Calculated properties

formula & space group & system & theory & remark & result \\
\hline
BeCu2SnTe4 & I-42m & - & LDA & doubtful: it includes the strain energy of another functional's geometry & formation energy per atom -0.11 eV per atom \\
Mg2SnGeAs2P2 & C2 & - & r²SCAN & - & formation energy per atom -0.39 eV per atom \\
TiInSeS & R3m, no. 160 & cell parameters taken from ZrInSeS & HSE06 & - & computed energy band gap 0.00 eV \\
B$_2$PAs & P$\bar{4}$m2, no. 115 & (100) plane strained biaxially by +0.75% & PET-OMat-S (machine-learned potential) & without LO-TO splitting & highest optical phonon frequency at Γ 737 cm^-1 \\